| Crystal | Symmetry | Case | Theory | Remark | Result |
|---|---|---|---|---|---|
| MgZnSe2 | R3m | Ag substituting for Zn, 1 in 7 | GGA-PBEsol | doubtful: it includes the strain energy of another functional's geometry | substitution energy 2.02 eV |
| potarite (PdHg) | P4/mmm | Ga substituting for Hg, 1 in 16 | SCAN | doubtful: it includes the strain energy of another functional's geometry | substitution energy -0.54 eV |
| Pd<sub>4</sub>Se | P-42<sub>1</sub>c, No. 114 | (001) surface plane, 5.6 Å film | r²SCAN | - | work function 5.01 eV |
| Hf2Ta3 | C2/m | (100) surface, 6.9 Å film | rev-vdW-DF2 | - | surface energy 2.12 J/m² |
| PtIrMo<sub>6</sub> | Pm-3, No. 200 | lead-on-platinum substitution, 1 in 4 | r²SCAN | - | substitution energy 2.23 eV |
| β-NaS | - | (11-20) surface plane, 8.9 Å film | GGA-PBEsol | - | electron affinity 2.60 eV |
| KCsH<sub>2</sub>F<sub>4</sub> | I422, No. 97 | - | HSE06@PBE | - | calculated smallest direct gap 8.619 eV |
| NbYBe<sub>2</sub>Si<sub>2</sub> | P-3m1, No. 164 | (11-20) surface plane, 5.6 Å film | GGA-PBE | - | surface energy 1.76 J/m² |